Relaxed structures from a DFT study of these cases:
- the reaction Cu* + SMe2(g) → Cu(SMe2)* at a top Cu atom (originally bonded to 3 Cl) on CuCl(110)
- the reaction Cu(SMe2)* + Cl* → Cu vacancy + CuCl(SMe2)(g) at a top Cu atom (originally bonded to 3 Cl) on CuCl(110)
- the reaction Cu* + Cl* → Cu vacancy + CuCl(g) at a top Cu atom (originally bonded to 3 Cl) on CuCl(110)
- the reaction Cu* + Cl* + SMe2(g) → Cu vacancy + CuCl(SMe2)(g) at a top Cu atom (originally bonded to 3 Cl) on CuCl(110)
- the etch reaction CuCl(s) + SMe2(g) → CuCl(SMe2)(g) of bulk CuCl (F-43m)
- a top Cu atom (originally bonded to 3 Cl) carrying 1 SMe2 on CuCl(110)

They can include metastable forms and reference structures, such as a clean host or a free molecule. Learned potentials proposed many of the starting structures, and made any amorphous part.

A slab (C2Cl40Cu40H6S), relaxed in r2SCAN+rVV10 with the first 32 atoms held:
89
Lattice="13.0353 0 0 -4.3451 12.2898 0 0 0 27.5" pbc="T T F"
Cl 12.092 0.632 6
Cl 7.573 3.756 6.148
Cl -0.889 9.803 6.06
Cl 0.627 3.82 6.333
Cl 3.107 6.953 6.313
Cl 5.099 0.715 6.448
Cl 9.608 7.147 6.45
Cl 5.309 10.296 6.463
Cu 8.016 5.711 7.099
Cu 1.366 5.764 7.077
Cu 10.294 0.225 7.222
Cu 11.758 2.483 7.181
Cu 5.871 2.699 7.224
Cu 3.611 8.974 7.188
Cu -2.691 9.455 7.328
Cu -1.094 11.67 7.266
Cu 2.145 3.43 7.918
Cu 6.045 8.844 7.964
Cu 6.531 0.424 8.143
Cu -1.965 7.074 8.071
Cl 1.945 0.923 8.221
Cl 4.275 4.064 8.2
Cu 4.342 6.754 8.201
Cu 12.612 0.35 8.257
Cu 8.169 3.28 8.26
Cl 10.572 4.003 8.264
Cu -0.366 9.421 8.283
Cl 8.449 10.142 8.255
Cl 1.986 10.181 8.281
Cl 8.697 0.835 8.622
Cl 6.624 6.789 8.587
Cl 0.17 7.002 8.607
Cu 11.799 2.804 9.724
Cu 5.535 2.892 9.715
Cu 3.289 8.986 9.704
Cu -1.216 12.178 9.85
Cu -3.189 9.341 9.851
Cl 0.97 3.764 10.014
Cl 5.419 9.914 10.129
Cl 5.339 0.685 10.229
Cl 9.867 6.975 10.188
Cl 3.266 6.815 10.3
Cl 11.838 0.639 10.371
Cl 7.584 3.818 10.369
Cl -1.04 9.957 10.401
Cu 1.105 5.95 10.716
Cu 5.263 12.105 10.737
Cu 7.856 6.092 10.786
Cl 4.3 3.711 11.768
Cl 2.192 0.845 11.9
Cl 11.092 3.893 11.913
Cl 2.294 9.992 11.899
Cl 8.636 9.982 11.945
Cu 1.92 3.528 12.061
Cl 6.35 7.015 12.242
Cu 6.286 9.493 12.182
Cl 8.402 0.84 12.321
Cu 10.556 6.275 12.273
Cl -0.133 7.066 12.27
Cu 0.127 0.265 12.422
Cu 8.941 4.018 12.361
Cu 1.741 12.208 12.385
Cu 3.979 5.75 12.553
Cu 0.2 9.755 12.577
Cu 1.515 5.784 13.236
Cu 9.691 8.55 13.233
Cu 3.961 9.399 13.248
Cu -0.578 2.606 13.28
Cu 8.217 6.313 13.298
Cu 5.382 11.622 13.255
Cu -0.653 12.032 13.333
Cu 5.154 3.604 13.895
Cl 11.672 0.645 14.011
Cl 7.488 4.094 14.007
Cl 3.167 7.218 13.99
Cl -1.445 10.042 14.013
Cl 5.255 1.128 14.094
Cl 1.13 3.752 14.162
Cl 5.784 9.775 14.449
Cl 10.044 6.801 14.507
H 5.407 6.467 15.642
S 4.326 4.365 15.783
H 6.49 5.257 16.377
C 5.473 5.643 16.351
H 4.085 2.213 16.741
H 5.755 2.791 16.933
C 4.704 3.073 16.99
H 5.159 5.984 17.337
H 4.453 3.433 17.987

A slab (C2Cl40Cu40H6S), relaxed in r2SCAN+rVV10 with the first 32 atoms held:
89
Lattice="13.0353 0 0 -4.3451 12.2898 0 0 0 27.5" pbc="T T F"
Cl 12.092 0.632 6
Cl 7.573 3.756 6.148
Cl -0.889 9.803 6.06
Cl 0.627 3.82 6.333
Cl 3.107 6.953 6.313
Cl 5.099 0.715 6.448
Cl 9.608 7.147 6.45
Cl 5.309 10.296 6.463
Cu 8.016 5.711 7.099
Cu 1.366 5.764 7.077
Cu 10.294 0.225 7.222
Cu 11.758 2.483 7.181
Cu 5.871 2.699 7.224
Cu 3.611 8.974 7.188
Cu -2.691 9.455 7.328
Cu -1.094 11.67 7.266
Cu 2.145 3.43 7.918
Cu 6.045 8.844 7.964
Cu 6.531 0.424 8.143
Cu -1.965 7.074 8.071
Cl 1.945 0.923 8.221
Cl 4.275 4.064 8.2
Cu 4.342 6.754 8.201
Cu 12.612 0.35 8.257
Cu 8.169 3.28 8.26
Cl 10.572 4.003 8.264
Cu -0.366 9.421 8.283
Cl 8.449 10.142 8.255
Cl 1.986 10.181 8.281
Cl 8.697 0.835 8.622
Cl 6.624 6.789 8.587
Cl 0.17 7.002 8.607
Cu 11.796 2.801 9.724
Cu 5.521 2.894 9.724
Cu 3.285 8.981 9.703
Cu -1.212 12.169 9.843
Cu -3.186 9.345 9.851
Cl 0.969 3.762 10.01
Cl 5.417 9.912 10.129
Cl 5.339 0.685 10.23
Cl 9.867 6.976 10.189
Cl 3.264 6.812 10.3
Cl 11.836 0.636 10.369
Cl 7.579 3.82 10.367
Cl -1.035 9.951 10.404
Cu 1.103 5.947 10.717
Cu 5.258 12.104 10.733
Cu 7.856 6.096 10.784
Cl 4.277 3.715 11.771
Cl 2.198 0.839 11.895
Cl 11.098 3.891 11.912
Cl 2.301 9.994 11.898
Cl 8.639 9.985 11.942
Cu 1.86 3.479 12.066
Cl 6.348 7.014 12.241
Cu 6.29 9.495 12.179
Cl 8.401 0.84 12.32
Cu 8.945 4.009 12.347
Cu 10.551 6.273 12.274
Cl -0.131 7.054 12.277
Cu 0.128 0.285 12.419
Cu 1.737 12.21 12.391
Cu 3.996 5.762 12.555
Cu 0.209 9.771 12.582
Cu 1.521 5.767 13.23
Cu 9.688 8.55 13.228
Cu 3.969 9.399 13.249
Cu -0.538 2.629 13.271
Cu 8.211 6.29 13.298
Cu 5.39 11.628 13.252
Cu -0.647 12.037 13.35
Cu 5.141 3.634 13.888
Cl 11.673 0.67 14.003
Cl 7.495 4.081 13.998
Cl 3.162 7.225 13.986
Cl -1.442 10.045 14.012
Cl 5.253 1.145 14.093
Cl 1.17 3.747 14.192
Cl 5.793 9.782 14.446
Cl 10.037 6.806 14.504
H 5.363 6.53 15.61
S 4.382 4.383 15.811
H 6.535 5.367 16.284
C 5.503 5.711 16.313
H 4.302 2.225 16.786
H 5.949 2.886 16.88
C 4.891 3.115 16.997
H 5.229 6.039 17.315
H 4.68 3.468 18.006

A slab (C2Cl40Cu40H6S), relaxed in r2SCAN+rVV10 with the first 32 atoms held:
89
Lattice="13.0353 0 0 -4.3451 12.2898 0 0 0 27.5" pbc="T T F"
Cl 12.092 0.632 6
Cl 7.573 3.756 6.148
Cl -0.889 9.803 6.06
Cl 0.627 3.82 6.333
Cl 3.107 6.953 6.313
Cl 5.099 0.715 6.448
Cl 9.608 7.147 6.45
Cl 5.309 10.296 6.463
Cu 8.016 5.711 7.099
Cu 1.366 5.764 7.077
Cu 10.294 0.225 7.222
Cu 11.758 2.483 7.181
Cu 5.871 2.699 7.224
Cu 3.611 8.974 7.188
Cu -2.691 9.455 7.328
Cu -1.094 11.67 7.266
Cu 2.145 3.43 7.918
Cu 6.045 8.844 7.964
Cu 6.531 0.424 8.143
Cu -1.965 7.074 8.071
Cl 1.945 0.923 8.221
Cl 4.275 4.064 8.2
Cu 4.342 6.754 8.201
Cu 12.612 0.35 8.257
Cu 8.169 3.28 8.26
Cl 10.572 4.003 8.264
Cu -0.366 9.421 8.283
Cl 8.449 10.142 8.255
Cl 1.986 10.181 8.281
Cl 8.697 0.835 8.622
Cl 6.624 6.789 8.587
Cl 0.17 7.002 8.607
Cu 11.815 2.802 9.719
Cu 5.526 2.887 9.712
Cu 3.28 8.965 9.697
Cu -3.202 9.321 9.853
Cu -1.203 12.212 9.865
Cl 0.984 3.764 10.013
Cl 5.413 9.904 10.131
Cl 5.344 0.692 10.241
Cl 9.852 6.971 10.177
Cl 3.285 6.802 10.317
Cl 11.827 0.633 10.367
Cl 7.566 3.836 10.355
Cl -1.057 9.975 10.39
Cu 1.12 5.958 10.697
Cu 5.248 12.089 10.741
Cu 7.827 6.123 10.784
Cl 4.326 3.697 11.849
Cl 2.168 0.855 11.907
Cl 11.106 3.902 11.878
Cl 2.28 9.99 11.883
Cl 8.62 9.974 11.944
Cu 1.962 3.552 12.056
Cl -0.154 7.084 12.226
Cu 6.266 9.477 12.192
Cl 8.394 0.832 12.322
Cu 8.954 4.033 12.299
Cu 10.555 6.29 12.262
Cl 6.344 7.018 12.27
Cu 0.105 0.224 12.41
Cu 1.716 12.181 12.432
Cu 0.18 9.808 12.561
Cu 3.912 5.697 12.655
Cu 1.432 5.784 13.222
Cu 9.692 8.555 13.235
Cu 3.934 9.418 13.246
Cu -0.674 2.554 13.263
Cu 8.226 6.306 13.292
Cu 5.366 11.611 13.261
Cu -0.692 12.057 13.36
Cl 11.669 0.594 14.029
Cu 5.143 3.681 13.973
Cl 7.549 4.085 13.98
Cl 3.091 7.223 14
Cl -1.464 10.046 14.007
Cl 5.236 1.113 14.122
Cl 1.036 3.746 14.111
Cl 10.059 6.799 14.498
Cl 5.745 9.758 14.461
H 5.142 6.567 15.719
H 2.805 5.296 16.049
S 4.948 4.186 16.095
H 6.705 5.77 16.057
C 5.655 5.832 16.337
H 2.698 3.579 16.508
C 3.258 4.502 16.64
H 5.574 6.091 17.392
H 3.281 4.772 17.695

A slab (C2Cl40Cu40H6S), relaxed in r2SCAN+rVV10 with the first 32 atoms held:
89
Lattice="13.0353 0 0 -4.3451 12.2898 0 0 0 27.5" pbc="T T F"
Cl 12.092 0.632 6
Cl 7.573 3.756 6.148
Cl -0.889 9.803 6.06
Cl 0.627 3.82 6.333
Cl 3.107 6.953 6.313
Cl 5.099 0.715 6.448
Cl 9.608 7.147 6.45
Cl 5.309 10.296 6.463
Cu 8.016 5.711 7.099
Cu 1.366 5.764 7.077
Cu 10.294 0.225 7.222
Cu 11.758 2.483 7.181
Cu 5.871 2.699 7.224
Cu 3.611 8.974 7.188
Cu -2.691 9.455 7.328
Cu -1.094 11.67 7.266
Cu 2.145 3.43 7.918
Cu 6.045 8.844 7.964
Cu 6.531 0.424 8.143
Cu -1.965 7.074 8.071
Cl 1.945 0.923 8.221
Cl 4.275 4.064 8.2
Cu 4.342 6.754 8.201
Cu 12.612 0.35 8.257
Cu 8.169 3.28 8.26
Cl 10.572 4.003 8.264
Cu -0.366 9.421 8.283
Cl 8.449 10.142 8.255
Cl 1.986 10.181 8.281
Cl 8.697 0.835 8.622
Cl 6.624 6.789 8.587
Cl 0.17 7.002 8.607
Cu 11.661 2.722 9.725
Cu 5.661 3.008 9.721
Cu 3.306 9.068 9.75
Cu -1.223 12.167 9.839
Cu -3.232 9.334 9.864
Cl 0.947 3.68 10.018
Cl 5.317 0.719 10.202
Cl 9.886 6.99 10.225
Cl 5.436 9.859 10.185
Cl 3.244 6.818 10.273
Cl 11.859 0.58 10.366
Cl 7.672 3.836 10.422
Cl -1.064 9.949 10.396
Cu 1.14 5.83 10.711
Cu 5.296 12.077 10.672
Cu 8.095 5.944 11.246
Cl 4.309 3.56 11.847
Cl 2.148 0.761 11.927
Cl 10.939 3.589 11.887
Cl 2.269 9.919 11.909
Cl 8.607 10.016 11.894
Cu 1.786 3.343 12.076
Cl 8.365 0.787 12.222
Cu 3.496 5.595 12.235
Cl -0.111 7.036 12.218
Cu 1.741 12.253 12.242
Cu 10.539 6.473 12.291
Cu 6.248 9.483 12.301
Cu 0.026 0.094 12.405
Cl 6.507 7.023 12.4
Cu 0.143 9.569 12.47
Cu 9.138 4.469 13.052
Cu 5.752 2.5 13.204
Cu -0.569 2.628 13.208
Cu -0.742 11.874 13.184
Cu 5.65 11.875 13.202
Cu 1.169 5.534 13.264
Cu 3.65 8.825 13.338
Cu 8.446 6.913 13.61
Cu 9.57 9.256 13.801
S 7.453 3.542 14.136
Cl 3.101 6.787 14.07
Cl -1.328 9.877 14.11
Cl 11.788 0.644 14.153
Cl 5.292 0.576 14.297
Cl 1.207 3.539 14.261
Cl 5.304 9.942 14.3
Cl 10.428 5.881 14.44
H 6.117 5.444 14.657
H 8.767 1.688 14.814
C 6.697 4.747 15.26
Cl 8.287 8.389 15.346
C 8.239 2.466 15.362
H 7.479 5.279 15.803
H 8.939 3.061 15.947
H 6.04 4.21 15.944
H 7.468 2.024 15.993

A molecule (C2ClCuH6S), relaxed in r2SCAN+rVV10:
11
C2ClCuH6S
Cu 0.535 -1.031 -1.805
Cl 0.957 -1.229 -3.805
S 0.107 -0.835 0.241
C -1.499 -0.006 0.359
C 1.175 0.487 0.871
H -2.244 -0.694 -0.035
H -1.71 0.202 1.407
H -1.502 0.912 -0.225
H 2.198 0.124 0.816
H 0.912 0.685 1.909
H 1.071 1.385 0.267
